Simulation summary

According to RS-DDH, AgC2N3 in Cmcm has a computed band gap of 4.58 eV.